First-principles data

crystal	case	functional	remark	result
Σ41 (443)[1-10] symmetric tilt grain boundary in fcc Ir	-	r2SCAN meta-GGA	this method missed its lab check; a lower structure may exist	grain boundary energy 1.471 J/m²; excess volume per area 0.22 Å
Σ21 (4-21)[11-2] symmetric tilt grain boundary in diamond-cubic Si	-	HSE06 hybrid DFT	not checked against measurements	grain boundary energy 0.754 J/m²
Σ43 (761)[-111] symmetric tilt grain boundary in fcc Al	-	DFT (PBEsol)	the same calculation in r2SCAN missed its lab check	grain boundary energy 0.423 J/m²
C11b WSi2 (-3 0 -1)/(5 -3 4) 45° asymmetric grain boundary	-	r2SCAN meta-GGA	not checked against measurements	grain boundary energy 2.02 J/m²
the (133) twin boundary in C54 TiSi2	with a the shortest axis and c the longest	DFT (PBEsol)	not checked against measurements	grain boundary energy 0.600 J/m²
the Σ13 (320)[001] symmetric tilt grain boundary in fcc Cu	-	r2SCAN meta-GGA	this method missed its lab check	grain boundary energy 0.842 J/m²; excess volume per area 0.22 Å
the (10-13)[1-210] symmetric tilt grain boundary in hcp Ru	-	r2SCAN meta-GGA	this method missed its lab check	grain boundary energy 0.772 J/m²; excess volume per area 0.11 Å
the Σ37 (610)[001] symmetric tilt grain boundary in bcc Mo	-	r2SCAN meta-GGA	this method missed its lab check	grain boundary energy 1.894 J/m²; excess volume per area 0.20 Å
the Σ77 (8-23)[11-2] symmetric tilt grain boundary in bcc W	-	DFT (PBEsol)	the same calculation in r2SCAN missed its lab check	grain boundary energy 2.719 J/m²
the Σ5 (430)/(100)[001] asymmetric tilt grain boundary in fcc Rh	-	r2SCAN meta-GGA	this method missed its lab check	grain boundary energy 1.601 J/m²; excess volume per area 0.37 Å
asymmetric 88° grain boundary (0 -1 1)/(2 3 -1) in δ-Ni2Si	-	RPBE	not checked against measurements	grain boundary energy 0.54 J/m²
the asymmetric 80° grain boundary (1 0 1)/(1 -1 0) in MnP-type NiSi	-	r2SCAN meta-GGA	not checked against measurements	grain boundary energy 1.11 J/m²